Calculated properties

Within PBEsol, the Cd-Au-In-Sn compound Cd4Au4InSn3 (space group No. 215) (remark: doubtful) is found to have a ΔH_mix relative to CdAuSn (F-43m) and CdAuIn (F-43m) of 0.035 meV atom⁻¹. The neutral Va(Zr) defect in zirconium palladium silicide (ZrPd2Si2) (space group No. 36) (supercell size: 30 atoms, reference: pure elements) was studied in rev-vdW-DF2 (remark: doubtful: it includes the strain energy of another functional's geometry), where its ΔE_f equals 3.3 eV.